Simulation summary

1. monoclinic HfO2 [P21/c], Tc on Hf's site, charge -1, spin 1, about C1 symmetry, nucleus: O with 3 Hf at 2.12 to 2.23 Å and 1 Tc at 2.23 Å, 2.23 Å from the atom with the most spin: DFT-HSE06 smallest-magnitude principal value of the ¹⁷O hyperfine tensor -4.12 MHz, ¹⁷O principal hyperfine coupling constant (middle by magnitude) -5.13 MHz, largest-magnitude principal value of the ¹⁷O hyperfine tensor -10.4 MHz, core-polarization contribution to the ¹⁷O isotropic hyperfine coupling constant 0.95 MHz
2. alpha-Al$_2$O$_3$ [R$\bar{3}$c], chlorine-fluorine pair (ClO–FO), charge -1, spin 1/2, about C1 symmetry, nucleus: O with 4 Al at 1.83 to 2.14 Å, 3.34 Å from the atom with the most spin: DFT-HSE06 (remark: this charge is never the stable one) smallest-magnitude principal value of the ¹⁷O hyperfine tensor -34.7 MHz, ¹⁷O principal hyperfine coupling constant (middle by magnitude) -34.9 MHz, largest-magnitude principal value of the ¹⁷O hyperfine tensor -46.6 MHz, core-polarization contribution to the ¹⁷O isotropic hyperfine coupling constant 2.45 MHz